Simulation summary

- CdAsP (I212121), temperature: 300: r2SCAN max. principal κ_L (300 K, BTE, r2SCAN) 5.54 W/mK, isotropic average of the lattice thermal conductivity tensor at 300 K without isotopic disorder (phonon Boltzmann equation, r2SCAN meta-GGA) 4.25 W/mK, Γ_4ph/Γ_total of heat-carrying phonons at 300 K (r2SCAN, BTE) 8.0 %, mean free path above which phonons carry half of the heat at 300 K (Boltzmann transport, r²SCAN) 70.7 nm, lattice contribution to the thermal conductivity along a at 300 K (Boltzmann transport, r2SCAN functional) 3.15 W/mK, b-axis lattice thermal conductivity at 300 K from the Boltzmann transport equation with r2SCAN 3.93 W/mK
- Hg2CdZnTe4 (P-42m), temperature: 300: r²SCAN+rVV10 max. principal κ_L (300 K, BTE, r2SCAN) 0.99 W/mK, isotropic average of the lattice thermal conductivity tensor at 300 K without isotopic disorder (phonon Boltzmann equation, r2SCAN meta-GGA) 0.88 W/mK, relative weight of four-phonon processes in the scattering of heat-conducting phonons at 300 K from r2SCAN with van der Waals interactions 38 %, mean free path above which phonons carry half of the heat at 300 K (Boltzmann transport, r²SCAN) 9.7 nm, lattice contribution to the thermal conductivity along a at 300 K (Boltzmann transport, r2SCAN functional) 0.99 W/mK, b-axis lattice thermal conductivity at 300 K from the Boltzmann transport equation with r2SCAN 0.99 W/mK
- YbYHf2Si8C3N11 (P1), temperature: 300: r2SCAN max. principal κ_L (300 K, BTE, r2SCAN) 2.60 W/mK, isotropic average of the lattice thermal conductivity tensor at 300 K without isotopic disorder (phonon Boltzmann equation, r2SCAN meta-GGA) 2.42 W/mK, Γ_4ph/Γ_total of heat-carrying phonons at 300 K (r2SCAN, BTE) 7.3 %, mean free path above which phonons carry half of the heat at 300 K (Boltzmann transport, r²SCAN) 3.3 nm, lattice contribution to the thermal conductivity along a at 300 K (Boltzmann transport, r2SCAN functional) 2.58 W/mK, b-axis lattice thermal conductivity at 300 K from the Boltzmann transport equation with r2SCAN 2.55 W/mK
- RuTe2 (P-31m), temperature: 300: r2SCAN max. principal κ_L (300 K, BTE, r2SCAN) 10.47 W/mK, isotropic average of the lattice thermal conductivity tensor at 300 K without isotopic disorder (phonon Boltzmann equation, r2SCAN meta-GGA) 9.48 W/mK, Γ_4ph/Γ_total of heat-carrying phonons at 300 K (r2SCAN, BTE) 5.4 %, mean free path above which phonons carry half of the heat at 300 K (Boltzmann transport, r²SCAN) 39.8 nm, lattice contribution to the thermal conductivity along a at 300 K (Boltzmann transport, r2SCAN functional) 8.02 W/mK, b-axis lattice thermal conductivity at 300 K from the Boltzmann transport equation with r2SCAN 8.02 W/mK
- La3Sc2Ga3O12 garnet, temperature: 300: r2SCAN max. principal κ_L (300 K, BTE, r2SCAN) 6.78 W/mK, isotropic average of the lattice thermal conductivity tensor at 300 K without isotopic disorder (phonon Boltzmann equation, r2SCAN meta-GGA) 6.82 W/mK, Γ_4ph/Γ_total of heat-carrying phonons at 300 K (r2SCAN, BTE) 3.1 %, mean free path above which phonons carry half of the heat at 300 K (Boltzmann transport, r²SCAN) 184.7 nm, lattice contribution to the thermal conductivity along a at 300 K (Boltzmann transport, r2SCAN functional) 6.78 W/mK, b-axis lattice thermal conductivity at 300 K from the Boltzmann transport equation with r2SCAN 6.78 W/mK
- WN2 (P-6m2), temperature: 300: r2SCAN max. principal κ_L (300 K, BTE, r2SCAN) 308.78 W/mK, isotropic average of the lattice thermal conductivity tensor at 300 K without isotopic disorder (phonon Boltzmann equation, r2SCAN meta-GGA) 475.45 W/mK, Γ_4ph/Γ_total of heat-carrying phonons at 300 K (r2SCAN, BTE) 2.0 %, mean free path above which phonons carry half of the heat at 300 K (Boltzmann transport, r²SCAN) 461.2 nm, lattice contribution to the thermal conductivity along a at 300 K (Boltzmann transport, r2SCAN functional) 268.40 W/mK, b-axis lattice thermal conductivity at 300 K from the Boltzmann transport equation with r2SCAN 268.40 W/mK
- Mg4Cd2SeS5 (P3m1), temperature: 300: r2SCAN max. principal κ_L (300 K, BTE, r2SCAN) 11.97 W/mK, isotropic average of the lattice thermal conductivity tensor at 300 K without isotopic disorder (phonon Boltzmann equation, r2SCAN meta-GGA) 9.35 W/mK, Γ_4ph/Γ_total of heat-carrying phonons at 300 K (r2SCAN, BTE) 16.8 %, mean free path above which phonons carry half of the heat at 300 K (Boltzmann transport, r²SCAN) 35.1 nm, lattice contribution to the thermal conductivity along a at 300 K (Boltzmann transport, r2SCAN functional) 11.97 W/mK, b-axis lattice thermal conductivity at 300 K from the Boltzmann transport equation with r2SCAN 11.97 W/mK
- pyrite-type MgSe2, temperature: 300: r2SCAN max. principal κ_L (300 K, BTE, r2SCAN) 6.36 W/mK, isotropic average of the lattice thermal conductivity tensor at 300 K without isotopic disorder (phonon Boltzmann equation, r2SCAN meta-GGA) 6.78 W/mK, Γ_4ph/Γ_total of heat-carrying phonons at 300 K (r2SCAN, BTE) 8.9 %, mean free path above which phonons carry half of the heat at 300 K (Boltzmann transport, r²SCAN) 37.9 nm, lattice contribution to the thermal conductivity along a at 300 K (Boltzmann transport, r2SCAN functional) 6.36 W/mK, b-axis lattice thermal conductivity at 300 K from the Boltzmann transport equation with r2SCAN 6.36 W/mK
- MgGeTeO6 (P312), temperature: 300, grain: 20: r2SCAN max. principal κ_L (300 K, BTE, r2SCAN) 15.86 W/mK, isotropic average of the lattice thermal conductivity tensor at 300 K without isotopic disorder (phonon Boltzmann equation, r2SCAN meta-GGA) 13.28 W/mK, Γ_4ph/Γ_total of heat-carrying phonons at 300 K (r2SCAN, BTE) 3.9 %, mean free path above which phonons carry half of the heat at 300 K (Boltzmann transport, r²SCAN) 42.1 nm, lattice contribution to the thermal conductivity along a at 300 K (Boltzmann transport, r2SCAN functional) 15.86 W/mK, b-axis lattice thermal conductivity at 300 K from the Boltzmann transport equation with r2SCAN 15.86 W/mK
- BaCu2GeSe4 (P3121): r²SCAN+rVV10 max. principal κ_L (300 K, BTE, r2SCAN) 1.69 W/mK
- LiHfPdIn (F-43m), temperature: 300: r2SCAN max. principal κ_L (300 K, BTE, r2SCAN) 11.61 W/mK, isotropic average of the lattice thermal conductivity tensor at 300 K without isotopic disorder (phonon Boltzmann equation, r2SCAN meta-GGA) 12.03 W/mK, Γ_4ph/Γ_total of heat-carrying phonons at 300 K (r2SCAN, BTE) 13.9 %, mean free path above which phonons carry half of the heat at 300 K (Boltzmann transport, r²SCAN) 32.5 nm, lattice contribution to the thermal conductivity along a at 300 K (Boltzmann transport, r2SCAN functional) 11.61 W/mK, b-axis lattice thermal conductivity at 300 K from the Boltzmann transport equation with r2SCAN 11.61 W/mK
- Be4TeSe3 (P-43m), temperature: 300: r2SCAN max. principal κ_L (300 K, BTE, r2SCAN) 46.94 W/mK, isotropic average of the lattice thermal conductivity tensor at 300 K without isotopic disorder (phonon Boltzmann equation, r2SCAN meta-GGA) 70.78 W/mK, Γ_4ph/Γ_total of heat-carrying phonons at 300 K (r2SCAN, BTE) 5.6 %, mean free path above which phonons carry half of the heat at 300 K (Boltzmann transport, r²SCAN) 142.7 nm, lattice contribution to the thermal conductivity along a at 300 K (Boltzmann transport, r2SCAN functional) 46.94 W/mK, b-axis lattice thermal conductivity at 300 K from the Boltzmann transport equation with r2SCAN 46.94 W/mK
- Cs2ZnSnTe4 (C2/c), temperature: 300: r²SCAN+rVV10 max. principal κ_L (300 K, BTE, r2SCAN) 0.30 W/mK, isotropic average of the lattice thermal conductivity tensor at 300 K without isotopic disorder (phonon Boltzmann equation, r2SCAN meta-GGA) 0.26 W/mK, Γ_4ph/Γ_total of heat-carrying phonons at 300 K (r2SCAN, BTE) 24.7 %, mean free path above which phonons carry half of the heat at 300 K (Boltzmann transport, r²SCAN) 7.6 nm, lattice contribution to the thermal conductivity along a at 300 K (Boltzmann transport, r2SCAN functional) 0.28 W/mK, b-axis lattice thermal conductivity at 300 K from the Boltzmann transport equation with r2SCAN 0.28 W/mK
- Rb2CdSnTe4 (I-42m), temperature: 300: r²SCAN+rVV10 max. principal κ_L (300 K, BTE, r2SCAN) 1.44 W/mK, isotropic average of the lattice thermal conductivity tensor at 300 K without isotopic disorder (phonon Boltzmann equation, r2SCAN meta-GGA) 1.00 W/mK, Γ_4ph/Γ_total of heat-carrying phonons at 300 K (r2SCAN, BTE) 10.1 %, mean free path above which phonons carry half of the heat at 300 K (Boltzmann transport, r²SCAN) 18.3 nm, lattice contribution to the thermal conductivity along a at 300 K (Boltzmann transport, r2SCAN functional) 0.76 W/mK, b-axis lattice thermal conductivity at 300 K from the Boltzmann transport equation with r2SCAN 0.76 W/mK
- YInO3 (P63cm): r2SCAN max. principal κ_L (300 K, BTE, r2SCAN) 13.32 W/mK
- Zn3InNS3 (R3m), temperature: 300, grain: 20: r²SCAN+rVV10 max. principal κ_L (300 K, BTE, r2SCAN) 32.30 W/mK, isotropic average of the lattice thermal conductivity tensor at 300 K without isotopic disorder (phonon Boltzmann equation, r2SCAN meta-GGA) 30.62 W/mK, Γ_4ph/Γ_total of heat-carrying phonons at 300 K (r2SCAN, BTE) 18.0 %, mean free path above which phonons carry half of the heat at 300 K (Boltzmann transport, r²SCAN) 309.3 nm, lattice contribution to the thermal conductivity along a at 300 K (Boltzmann transport, r2SCAN functional) 32.30 W/mK, b-axis lattice thermal conductivity at 300 K from the Boltzmann transport equation with r2SCAN 32.30 W/mK
- 3C-SiC (F-43m), temperature: 300: r²SCAN+rVV10 max. principal κ_L (300 K, BTE, r2SCAN) 501.21 W/mK, isotropic average of the lattice thermal conductivity tensor at 300 K without isotopic disorder (phonon Boltzmann equation, r2SCAN meta-GGA) 585.29 W/mK, Γ_4ph/Γ_total of heat-carrying phonons at 300 K (r2SCAN, BTE) 1.4 %, mean free path above which phonons carry half of the heat at 300 K (Boltzmann transport, r²SCAN) 517.3 nm, lattice contribution to the thermal conductivity along a at 300 K (Boltzmann transport, r2SCAN functional) 501.21 W/mK, b-axis lattice thermal conductivity at 300 K from the Boltzmann transport equation with r2SCAN 501.21 W/mK; vs observed: thermal conductivity 490 W/(m K) (β (3C), single crystal, 300 K)
- ordered Mg0.5Cd0.5Se2 (R-3), temperature: 300: r²SCAN+rVV10 max. principal κ_L (300 K, BTE, r2SCAN) 1.64 W/mK, isotropic average of the lattice thermal conductivity tensor at 300 K without isotopic disorder (phonon Boltzmann equation, r2SCAN meta-GGA) 1.62 W/mK, Γ_4ph/Γ_total of heat-carrying phonons at 300 K (r2SCAN, BTE) 7.4 %, mean free path above which phonons carry half of the heat at 300 K (Boltzmann transport, r²SCAN) 41.1 nm, lattice contribution to the thermal conductivity along a at 300 K (Boltzmann transport, r2SCAN functional) 1.58 W/mK, b-axis lattice thermal conductivity at 300 K from the Boltzmann transport equation with r2SCAN 1.58 W/mK
- ordered Ge0.5Si0.5O2 (Cmmm), temperature: 300, grain: 20: r2SCAN max. principal κ_L (300 K, BTE, r2SCAN) 67.64 W/mK, isotropic average of the lattice thermal conductivity tensor at 300 K without isotopic disorder (phonon Boltzmann equation, r2SCAN meta-GGA) 54.84 W/mK, Γ_4ph/Γ_total of heat-carrying phonons at 300 K (r2SCAN, BTE) 2.4 %, mean free path above which phonons carry half of the heat at 300 K (Boltzmann transport, r²SCAN) 63.7 nm, lattice contribution to the thermal conductivity along a at 300 K (Boltzmann transport, r2SCAN functional) 40.58 W/mK, b-axis lattice thermal conductivity at 300 K from the Boltzmann transport equation with r2SCAN 49.02 W/mK
- BeSiN2 (P-4m2), temperature: 300, grain: 2: r2SCAN max. principal κ_L (300 K, BTE, r2SCAN) 320.72 W/mK, isotropic average of the lattice thermal conductivity tensor at 300 K without isotopic disorder (phonon Boltzmann equation, r2SCAN meta-GGA) 293.21 W/mK, Γ_4ph/Γ_total of heat-carrying phonons at 300 K (r2SCAN, BTE) 2.1 %, mean free path above which phonons carry half of the heat at 300 K (Boltzmann transport, r²SCAN) 157.6 nm, lattice contribution to the thermal conductivity along a at 300 K (Boltzmann transport, r2SCAN functional) 320.72 W/mK, b-axis lattice thermal conductivity at 300 K from the Boltzmann transport equation with r2SCAN 320.72 W/mK
- Sr6AuAl7O16 (I-42d), temperature: 300: r2SCAN max. principal κ_L (300 K, BTE, r2SCAN) 2.94 W/mK, isotropic average of the lattice thermal conductivity tensor at 300 K without isotopic disorder (phonon Boltzmann equation, r2SCAN meta-GGA) 2.76 W/mK, Γ_4ph/Γ_total of heat-carrying phonons at 300 K (r2SCAN, BTE) 12.9 %, mean free path above which phonons carry half of the heat at 300 K (Boltzmann transport, r²SCAN) 52.8 nm, lattice contribution to the thermal conductivity along a at 300 K (Boltzmann transport, r2SCAN functional) 2.67 W/mK, b-axis lattice thermal conductivity at 300 K from the Boltzmann transport equation with r2SCAN 2.67 W/mK
- Al4O3(AsO4)2 (R32), temperature: 300: r²SCAN+D4 max. principal κ_L (300 K, BTE, r2SCAN) 14.71 W/mK, isotropic average of the lattice thermal conductivity tensor at 300 K without isotopic disorder (phonon Boltzmann equation, r2SCAN meta-GGA) 12.00 W/mK, Γ_4ph/Γ_total of heat-carrying phonons at 300 K (r2SCAN, BTE) 8.5 %, mean free path above which phonons carry half of the heat at 300 K (Boltzmann transport, r²SCAN) 79.4 nm, lattice contribution to the thermal conductivity along a at 300 K (Boltzmann transport, r2SCAN functional) 14.71 W/mK, b-axis lattice thermal conductivity at 300 K from the Boltzmann transport equation with r2SCAN 14.71 W/mK
- LiW2O4I2Br3 (P-1), temperature: 300: r²SCAN+rVV10 max. principal κ_L (300 K, BTE, r2SCAN) 5.15 W/mK, isotropic average of the lattice thermal conductivity tensor at 300 K without isotopic disorder (phonon Boltzmann equation, r2SCAN meta-GGA) 2.77 W/mK, Γ_4ph/Γ_total of heat-carrying phonons at 300 K (r2SCAN, BTE) 19.0 %, mean free path above which phonons carry half of the heat at 300 K (Boltzmann transport, r²SCAN) 6.4 nm
- ordered AgIn0.5Ga0.5Te2 (I-4), temperature: 300: r2SCAN max. principal κ_L (300 K, BTE, r2SCAN) 1.68 W/mK, isotropic average of the lattice thermal conductivity tensor at 300 K without isotopic disorder (phonon Boltzmann equation, r2SCAN meta-GGA) 1.68 W/mK, Γ_4ph/Γ_total of heat-carrying phonons at 300 K (r2SCAN, BTE) 26.0 %, mean free path above which phonons carry half of the heat at 300 K (Boltzmann transport, r²SCAN) 104.5 nm, lattice contribution to the thermal conductivity along a at 300 K (Boltzmann transport, r2SCAN functional) 1.68 W/mK, b-axis lattice thermal conductivity at 300 K from the Boltzmann transport equation with r2SCAN 1.68 W/mK